DFT results

SiH3 on unpassivated RuAl(110), molecular adsorption, coverage 1.00 nm⁻² by rev-vdW-DF2 (remark: partly dissociated, with a bond stretched by over 18%; at best metastable, as a reacted form is lower in r2SCAN+rVV10) → length of the shortest adsorbate-to-surface H-Ru bond 1.71 Å
SiH3(NiPr2) adsorbed on bare Ru(0001), coverage 0.99 per nm², intact by r2SCAN+rVV10 (remark: at best metastable, as a reacted form is lower in r2SCAN+rVV10) → length of the shortest adsorbate-to-surface H-Ru bond 1.97 Å, largest change in C-H bond length on adsorption 0.073 Å, largest change in C-N bond length on adsorption -0.032 Å, largest change in Si-N bond length on adsorption 0.029 Å
SiH4 on unpassivated RuO2(110), molecular adsorption, coverage 0.85 nm⁻² by RPBE (remark: the slab's magnetism is unchecked; at best metastable, as a reacted form is lower in r2SCAN+rVV10) → length of the shortest adsorbate-to-surface H-Ru bond 1.75 Å